Calculations on the (1 0 0) surface plane of Mn2CrGeN (No. 140) (5.2 Å thin film) with r²SCAN (remark: doubtful) yield a work function φ of 3.72 eV. Calculations on Mg5ZnGa2 (P63/mmc) with WC yield a DOS within ~0.4 eV of E_F of 0.274 states/eV per atom. With MS-B86bl, we obtain for the (1 1 0) surface plane of TiAgAl2 (No. 99) (6.3 Å thin film) a work function φ of 4.04 eV. Calculations on MgHf2O5 (Cmcm) with MACE-MPA-0 (machine-learned potential) yield an atomic volume of 13.6 Å3/atom. Calculations on the (1 1 0) surface plane of Ca2ZnGa6 (No. 12) (20.1 Å thin film) with WC yield a calculated energy band gap of 0.00 eV. Calculations on Mn incorporated on the Co sublattice (Mn_Co) in ZrRuCoGa (No. 216) (12.5% Mn-doped) with r²SCAN (remark: doubtful) yield a DOS within ~0.4 eV of E_F of 0.265 states/eV per atom, a spin polarisation near the Fermi level of 44.94 %, a total spin moment m_s of the cell of 4.09 μ_B and a largest atomic spin magnetic moment of 3.560 μ_B. Calculations on Te incorporated on the As sublattice (Te_As) in a sheet of GeAsSe (sublattice concentration 1/12) with GGA-PBEsol (remark: doubtful) yield a substitutional energy of 0.45 eV. Calculations on a neutral S monovacancy (V_S) (site 2 of 2) in CsNa2CuS2 (No. 107) (supercell of 30 atoms) with r²SCAN yield an average outward displacement of the defect's nearest neighbors of -0.716 Å and a maximum atomic displacement in the host lattice of 0.716 Å. With GGA-PBEsol, we obtain for K2HgTe2 (No. 12) a calculated minimum direct band gap of 1.607 eV. Calculations on P incorporated on the Si sublattice (P_Si) (site 2 of 2) in Ge9Si2C (No. 156) (sublattice concentration 1/6) with r²SCAN yield a DOS within ~0.4 eV of E_F of 0.138 states/eV per atom. Calculations on the (11-20) surface of CaHg2 (P6/mmm) (7.3 Å film) with r2SCAN+D3(BJ)-ATM+SOC yield a work function φ of 3.83 eV. Calculations on a neutral Au vacancy (site 1 of 4) in Au8Cu4Bi (C2/m) (26-atom cell) with r²SCAN yield a DOS within ~0.4 eV of E_F of 0.332 states/eV per atom. With PET-OMat-S (machine-learned potential), we obtain for LaRuNAs (No. 129) (remark: without LO-TO splitting) a highest phonon wavenumber at q = 0 (without LO–TO splitting) of 603 1/cm. With r²SCAN, we obtain for a neutral La-on-Ca antisite in CaLa2Zn (P4/mmm) (32-atom cell, from the pure elements) a defect formation enthalpy ΔH_f of 0.16 eV. With HSE, we obtain for neutral antisite Ir on the Al sublattice (Ir_Al) (11-fold site) in HfIrAl5 (No. 123) (supercell of 56 atoms) a DOS within ~0.4 eV of E_F of 0.245 states/eV per atom. With PET-OMat-S (machine-learned potential), we obtain for the (1 1 0) surface plane of MnCo3Ga4 (No. 123) (5.9 Å thin film) a γ_surf of 1.39 J m⁻². With GGA-PBEsol, we obtain for a neutral Al-on-Au antisite (13-fold site) in MgAu8Al2 (P-1) (33-atom cell) a DOS within ~0.4 eV of E_F of 0.233 states/eV per atom. Calculations on As incorporated on the Te sublattice (As_Te) (site 1 of 2) in BaCu2Te2 (No. 62) (sublattice concentration 1/16) with HSE yield a calculated widest gap in the density of states around E_F of 1.131 eV and a calculated energy gap between occupied and unoccupied states of 0.000 eV. With GGA-PBEsol, we obtain for the (11-20) surface plane of CuIrS2 (No. 166) (14.3 Å thin film) a γ_surf of 1.08 J m⁻². With HSE, we obtain for Ba incorporated on the Ca sublattice (Ba_Ca) in CaCu3O4 (No. 65) (sublattice concentration 1/4) (remark: doubtful: it includes the strain energy of another functional's geometry) a substitutional energy of 0.54 eV. With r²SCAN, we obtain for Se incorporated on the Si sublattice (Se_Si) in antifluorite Mg2Si (sublattice concentration 1/16) (remark: doubtful) a total spin moment m_s of the cell of 0.499 μ_B and a largest atomic spin magnetic moment of 0.010 μ_B. Calculations on a (001) film of MoNi2 (about 11 Å thick) with r²SCAN yield a DOS within ~0.2 eV of E_F of 0.980 states/eV per atom. Calculations on the (1 1 0) surface plane of Co4Pt3Pd2Ni (No. 123) (3.8 Å thin film) with GGA-PBEsol yield a magnetization M of 1.09 μ_B/atom. With HSE12s, we obtain for the (11-20) surface plane of SrMgPd4Sn2 (No. 166) (6.8 Å thin film) a work function φ of 3.83 eV.